{"formula": "ZrTi2Ni4Si4 (zirconium titanium nickel silicide)", "sg": "Immm, No. 71", "xc": "PET-OMat-S (machine-learned potential)", "average volume per atom [Å³ per atom]": 13.4}
{"formula": "InGaAl2P4", "sg": "I-42m", "case": "Ge substituting for Al, 1 in 16", "xc": "r2SCAN+D3(BJ)-ATM", "ΔE_sub [eV]": 2.45}
{"formula": "V2Cl3Br3", "sg": "P-62m", "case": "Mg substituting for V, 1 in 6", "xc": "DFT-LDA", "density of states N(E) averaged over approximately EF ± 0.4 eV [states/eV per atom]": 0.609, "spin polarization ratio near the Fermi energy [%]": 86.07, "cell spin magnetic moment [μB]": 8.998, "maximum atom-resolved spin moment [μB]": 1.855}
{"formula": "PtNiAgAl3", "sg": "P3m1", "case": "(11-20) surface, 8.6 Å film", "xc": "GGA-PBEsol", "density of states N(E) averaged over approximately EF ± 0.2 eV [states/eV per atom]": 0.414}
{"formula": "La3Rh9P2 (lanthanum rhodium phosphide)", "sg": "P-3m1, No. 164", "case": "S-for-P substitution (S_P), 1 in every 4 substituted", "xc": "r²SCAN", "ΔE_sub [eV]": 0.88}
{"formula": "Co2NiTe6 (cobalt nickel telluride)", "sg": "P-31m, No. 162", "case": "ultrathin sheet, 2-layer stack", "xc": "MS1", "theoretical band gap [eV]": 0.00}
{"formula": "Mn2Ag2AlS6", "sg": "C2/m", "case": "(010) surface, 5.1 Å film", "xc": "r²SCAN", "magnetic moment per atom [μ_B/atom]": 0.64}
{"formula": "Cs2La2SSe3", "sg": "P3m1", "case": "As substituting for Se (site 3 of 3), 1 in 12", "xc": "HSE", "theoretical widest gap in the density of states around EF [eV]": 1.871, "theoretical E_LUMO − E_HOMO [eV]": 0.000, "cell spin magnetic moment [μB]": 1, "maximum atom-resolved spin moment [μB]": 0.341}